Calculated properties

formula; symmetry; method; result
NiZn2; P4/mmm; DFT (r2SCAN); "unscreened Drude plasma frequency ħω_p 6.78 eV; lowest principal unscreened plasma frequency 5.49 eV; lowest plasmon energy 13.14 eV; −Re(ε)/Im(ε) at a wavelength of 633 nm 0.27; solar absorptance of an opaque sample 36 %; luminous transmittance T_lum for a 10 nm thin film 38 %"
CaMg5; P6/mmm; DFT (r2SCAN); "unscreened Drude plasma frequency ħω_p 5.20 eV; lowest principal unscreened plasma frequency 5.02 eV; lowest plasmon energy 10.13 eV; −Re(ε)/Im(ε) at a wavelength of 633 nm 1.3; solar absorptance of an opaque sample 22 %; luminous transmittance T_lum for a 10 nm thin film 27 %"
Zr3FeRh2; P4/mmm; DFT (r2SCAN); "unscreened Drude plasma frequency ħω_p 5.01 eV; lowest principal unscreened plasma frequency 4.09 eV; lowest plasmon energy 12.04 eV; −Re(ε)/Im(ε) at a wavelength of 633 nm 0.02; solar absorptance of an opaque sample 42 %; luminous transmittance T_lum for a 10 nm thin film 27 %"
ScRhIrIn; F-43m; DFT (r2SCAN); "unscreened Drude plasma frequency ħω_p 3.06 eV; lowest plasmon energy 13.51 eV; −Re(ε)/Im(ε) at a wavelength of 633 nm 0.19; solar absorptance of an opaque sample 44 %; luminous transmittance T_lum for a 10 nm thin film 31 %; interband ε_2 averaged over 800–2500 nm 45"
Ti2V2W3; R-3m; DFT (r2SCAN); "unscreened Drude plasma frequency ħω_p 4.63 eV; lowest principal unscreened plasma frequency 4.53 eV; lowest plasmon energy 10.44 eV; solar absorptance of an opaque sample 39 %; luminous transmittance T_lum for a 10 nm thin film 23 %; hyperbolic bandwidth 0.00 eV"
SrCa5Ag6; P2/m; DFT (r2SCAN); "unscreened Drude plasma frequency ħω_p 5.64 eV; lowest principal unscreened plasma frequency 5.55 eV; lowest plasmon energy 7.14 eV; −Re(ε)/Im(ε) at a wavelength of 633 nm 0.57; solar absorptance of an opaque sample 31 %; luminous transmittance T_lum for a 10 nm thin film 47 %"
Sc3MgZr2; P4/mmm; DFT (r2SCAN); "unscreened Drude plasma frequency ħω_p 3.15 eV; lowest principal unscreened plasma frequency 2.00 eV; lowest plasmon energy 13.95 eV; −Re(ε)/Im(ε) at a wavelength of 633 nm 0.22; solar absorptance of an opaque sample 39 %; luminous transmittance T_lum for a 10 nm thin film 27 %"
BaSrAuGe3; Fmmm; DFT (r2SCAN); "unscreened Drude plasma frequency ħω_p 1.88 eV; lowest principal unscreened plasma frequency 1.30 eV; lowest plasmon energy 11.89 eV; solar absorptance of an opaque sample 56 %; luminous transmittance T_lum for a 10 nm thin film 30 %; hyperbolic bandwidth 0.00 eV"